| crystal | space group | theory | remark | result |
|---|---|---|---|---|
| SrMn2F6 | P-31m | PET-OMat-S (machine-learned potential) | - | elastic constant C44 33.56 GPa; Poisson's ratio (Hill average) 0.327; longitudinal speed of sound in a polycrystal 5.019 km/s; transverse speed of sound in a polycrystal 2.542 km/s; elastic Debye temperature 337.5 K |
| TaZr2SiC4 | P3m1 | PET-MAD-S 1.6 (machine-learned potential) | - | elastic constant C44 57.07 GPa; Poisson's ratio (Hill average) 0.310; longitudinal speed of sound in a polycrystal 6.507 km/s; transverse speed of sound in a polycrystal 3.411 km/s; elastic Debye temperature 468.0 K |
| CuPt3Y2 | P63/mmc | SevenNet-l3i5 (machine-learned potential) | - | elastic constant C44 24.48 GPa; Poisson's ratio (Hill average) 0.374; longitudinal speed of sound in a polycrystal 3.900 km/s; transverse speed of sound in a polycrystal 1.747 km/s; elastic Debye temperature 221.6 K |
| NiCo2Fe | R3m | PET-OMat-S (machine-learned potential) | - | elastic constant C44 59.93 GPa; Poisson's ratio (Hill average) 0.311 |
| CdLiCsTe2 | I-4m2 | PET-OMat-S (machine-learned potential) | - | elastic constant C44 7.78 GPa; Poisson's ratio (Hill average) 0.264; longitudinal speed of sound in a polycrystal 2.462 km/s; transverse speed of sound in a polycrystal 1.393 km/s; elastic Debye temperature 140.6 K |
| BiMgBaF | P4/nmm | PET-MAD-S 1.6 (machine-learned potential) | - | elastic constant C44 24.79 GPa; Poisson's ratio (Hill average) 0.256; longitudinal speed of sound in a polycrystal 3.322 km/s; transverse speed of sound in a polycrystal 1.904 km/s; elastic Debye temperature 210.0 K |
| ordered Hf0.2Zr0.8Se1.4Te0.6 | P3m1 | rVV10 | - | elastic constant C44 11.20 GPa; Poisson's ratio (Hill average) 0.246 |
| ordered Cd0.2Hg0.4Zn0.4S | R3m | Stillinger-Weber (force field) | - | elastic constant C44 26.48 GPa; Poisson's ratio (Hill average) 0.328; longitudinal speed of sound in a polycrystal 4.575 km/s; transverse speed of sound in a polycrystal 2.315 km/s; elastic Debye temperature 272.5 K |
| Ti3Zr3GeSi2 | P-62m | PET-MAD-S 1.6 (machine-learned potential) | - | elastic constant C44 84.17 GPa; Poisson's ratio (Hill average) 0.257; longitudinal speed of sound in a polycrystal 6.046 km/s; transverse speed of sound in a polycrystal 3.459 km/s; elastic Debye temperature 436.9 K |
| LiNbO3-type ZnGeO3 | R3c | SevenNet-l3i5+D3(BJ) (machine-learned potential) | - | elastic constant C44 84.85 GPa; Poisson's ratio (Hill average) 0.297; longitudinal speed of sound in a polycrystal 7.208 km/s; transverse speed of sound in a polycrystal 3.873 km/s; elastic Debye temperature 602.3 K |
| Ti2TaNbAl12 | P4/mmm | PET-OMat-S (machine-learned potential) | - | elastic constant C44 89.54 GPa; Poisson's ratio (Hill average) 0.196 |
| AgHg2GaSe4 | I-42m | r²SCAN | - | elastic constant C44 22.19 GPa; Poisson's ratio (Hill average) 0.367; longitudinal speed of sound in a polycrystal 3.304 km/s; transverse speed of sound in a polycrystal 1.514 km/s; elastic Debye temperature 168.9 K |
| PdZrHfMg | P4mm | PET-OMAD-S (machine-learned potential) | - | elastic constant C44 63.24 GPa; Poisson's ratio (Hill average) 0.310; longitudinal speed of sound in a polycrystal 3.903 km/s; transverse speed of sound in a polycrystal 2.050 km/s; elastic Debye temperature 253.9 K |
| Ru3VGe2 | P4/mmm | PET-OMat-S (machine-learned potential) | - | elastic constant C44 67.69 GPa; Poisson's ratio (Hill average) 0.338; longitudinal speed of sound in a polycrystal 5.628 km/s; transverse speed of sound in a polycrystal 2.781 km/s; elastic Debye temperature 386.9 K |
| Rh5ScMg4 | P4/mmm | GGA-PBEsol | - | elastic constant C44 73.63 GPa; Poisson's ratio (Hill average) 0.287; longitudinal speed of sound in a polycrystal 5.470 km/s; transverse speed of sound in a polycrystal 2.987 km/s; elastic Debye temperature 402.7 K |
| Zr3Sb4 | I4/mmm | PET-MAD-S 1.6 (machine-learned potential) | - | elastic constant C44 47.01 GPa; Poisson's ratio (Hill average) 0.228 |
| Mn2AlO6 | P-31m | MACE-MPA-0 (machine-learned potential) | - | elastic constant C44 84.18 GPa; Poisson's ratio (Hill average) 0.278; longitudinal speed of sound in a polycrystal 7.750 km/s; transverse speed of sound in a polycrystal 4.298 km/s; elastic Debye temperature 674.6 K |
| Hf8Si | I4/mmm | PET-OMat-S (machine-learned potential) | - | elastic constant C44 67.46 GPa; Poisson's ratio (Hill average) 0.286; longitudinal speed of sound in a polycrystal 3.707 km/s; transverse speed of sound in a polycrystal 2.030 km/s; elastic Debye temperature 243.8 K |
| Ru5Ti4Si | P4/mmm | PET-OMAD-S (machine-learned potential) | - | elastic constant C44 94.11 GPa; Poisson's ratio (Hill average) 0.278; longitudinal speed of sound in a polycrystal 6.516 km/s; transverse speed of sound in a polycrystal 3.616 km/s; elastic Debye temperature 501.1 K |
| ordered Cd0.8Zn0.2S0.2Te0.8 | R3m | PET-OMAD-S (machine-learned potential) | - | elastic constant C44 13.12 GPa; Poisson's ratio (Hill average) 0.344; longitudinal speed of sound in a polycrystal 3.371 km/s; transverse speed of sound in a polycrystal 1.644 km/s; elastic Debye temperature 175.1 K |
| Sn3Co2 | P63/mmc | MACE-MPA-0 (machine-learned potential) | - | elastic constant C44 57.75 GPa; highest zone-centre vibration of the computed cell 200.0 cm⁻¹; Poisson's ratio (Hill average) 0.322; longitudinal speed of sound in a polycrystal 4.389 km/s; transverse speed of sound in a polycrystal 2.250 km/s; elastic Debye temperature 282.1 K |
| In3Fe | P42/mnm | PET-OMat-S (machine-learned potential) | - | elastic constant C44 52.84 GPa; highest zone-centre vibration of the computed cell 251.2 cm⁻¹; Poisson's ratio (Hill average) 0.278; longitudinal speed of sound in a polycrystal 4.066 km/s; transverse speed of sound in a polycrystal 2.256 km/s; elastic Debye temperature 270.1 K |
| Sn2HfSc3C2 | P3m1 | PET-MAD-S 1.6 (machine-learned potential) | - | elastic constant C44 66.20 GPa; Poisson's ratio (Hill average) 0.207; longitudinal speed of sound in a polycrystal 5.263 km/s; transverse speed of sound in a polycrystal 3.198 km/s; elastic Debye temperature 402.3 K |
| SrMnPdAs2 | I-4m2 | MACE-MPA-0 (machine-learned potential) | doubtful: it relaxed to a cell whose proportions differ from the given one's by over 8% | elastic constant C44 20.49 GPa; Poisson's ratio (Hill average) 0.327; longitudinal speed of sound in a polycrystal 3.611 km/s; transverse speed of sound in a polycrystal 1.830 km/s; elastic Debye temperature 220.8 K |